Simulation summary

[optB88-vdW//rev-vdW-DF2] H loss from adsorbed CH3CH2I to give CH2CH2I* and H* on Mo(110) after preadsorption of 2.3 C5H5 per nm², 1.75 nm² cell (remark: the same calculation in rev-vdW-DF2 missed its lab check on clean surfaces' barriers; an adsorbed state may be short-lived; the saddle is mainly another motion than the bond's breaking; further bonds break past the saddle; the top lies below the separated reactants or products): reverse activation barrier from the separately adsorbed products = -0.02 eV
[RPBE//rev-vdW-DF2] H2O* → OH* + H* on Ir(211) already carrying 14.6 × 10¹⁴ F adatoms/cm², 1.09 nm² cell (remark: the layer rearranges into a lower form than its reference; the layer rearranges into a higher form than its reference, and a lower one may exist; the layer has a lower arrangement that the search missed; the barrier may be too high, as the path starts above the reactants' lowest state): reverse activation barrier from the separately adsorbed products = 0.79 eV
[RPBE//rev-vdW-DF2] SiH2I2(ads) → SiH2I(ads) + I(ads) over Cp-precovered (1.9 per nm²) Co/Si-terminated CoSi(100), 1.56 nm² cell (remark: the barrier may be too high, as the path starts above the reactants' lowest state): reverse activation barrier from the separately adsorbed products = 0.99 eV, energy of the transition state relative to the gas-phase reactant = -0.49 eV
[rev-vdW-DF2] the reaction SiH3CH3* → SiH2CH3* + H* on Ni-terminated δ-Ni2Si(100) (axes b < a < c) precovered with 5.7 Cl per nm², 1.05 nm² cell (remark: this method missed its lab check on clean surfaces' barriers; the layer rearranges into a higher form than its reference, and a lower one may exist; the saddle is mainly another motion than the bond's breaking): reverse activation barrier from the separately adsorbed products = 0.52 eV